According to TASK, MoWS2Se2 (P2/m) has a hole conductivity effective mass (directional harmonic mean) of 0.819 m_e and a median optical excitation energy of 4.611 eV.
According to DFT-LDA, a 2D sheet of rhombohedral Tl2O (thallium(I) oxide) (R-3m, No. 166) (1 ML) has a hole conductivity effective mass (directional harmonic mean) of 0.211 m_e.
At the r²SCAN level, tetragonal STO (remark: doubtful) shows a hole conductivity effective mass (directional harmonic mean) of 1.285 m_e.
According to r2SCAN+rVV10, SnGeS3 (P21/c) has a hole conductivity effective mass (directional harmonic mean) of 0.690 m_e.
At the r²SCAN level, trigonal Ca3Mg6Sb2PAs3 (P31m, No. 157) shows a hole conductivity effective mass (directional harmonic mean) of 0.296 m_e and a mixing energy relative to CaMg2PAs and CaMg2SbAs in the P3m1 structure of 3.882 meV per atom.
At the r²SCAN level, monoclinic BaCuCrTeS2 (P21/m, No. 11) (remark: doubtful) shows a hole conductivity effective mass (directional harmonic mean) of 1.104 m_e.
At the HISS level, a 2D sheet of monoclinic Mo4S5Se2Te (Pm, No. 6) (2-layer-thick film) (remark: doubtful) shows a hole conductivity effective mass (directional harmonic mean) of 0.513 m_e.
According to GGA-PBEsol, orthorhombic Ba4Mg4AsP3O2 (Amm2, No. 38) (remark: doubtful: the gap is so narrow that the bands may be inverted) has a hole conductivity effective mass (directional harmonic mean) of 0.417 m_e.
According to GGA-PBEsol, tetragonal AgCd2AlSe4 (I-42m, No. 121) has a hole conductivity effective mass (directional harmonic mean) of 0.280 m_e, a modulus of rigidity (Hill average) of 16.82 GPa, a VRH Young's modulus of 45.90 GPa, a c11 of 71.39 GPa and a c12 of 49.85 GPa.
At the HSE level, Hf2Pt2GaBi (I-42d) shows a hole conductivity effective mass (directional harmonic mean) of 0.376 m_e.
At the r2SCAN+rVV10 level, a sheet of SnGeSe2 (P21/c) (1 layer) shows a hole conductivity effective mass (directional harmonic mean) of 0.242 m_e.
According to WC, Cs6AgAu3I2 (C2) has a hole conductivity effective mass (directional harmonic mean) of 2.526 m_e.